Calculated properties

At the HSE06 on r2SCAN geometries level, an O atom (bonded to 1 In, 1 Ga and 2 Zn at 1.96 to 2.17 Å) in amorphous InGaZnO4 of low density (5.24 g/cm³) (defect-free, quenched sample 7) (remark: such values missed their lab check; a learned potential made the glass) shows a ¹⁷O C_Q of -1.46 MHz.